{"compound": "(010) TiNb2Mo3 surface", "space_group": "Amm2, No. 38", "system": "11.4 Å film", "method": "r2SCAN+SOC", "remark": "doubtful: it includes the strain energy of another functional's geometry", "surface formation energy [J m-2]": 2.54}
{"compound": "(11-20) yttrium hypocarbide electride surface", "space_group": "R-3m, No. 166", "system": "7.1 Å film", "method": "LDA", "surface formation energy [J m-2]": 1.44}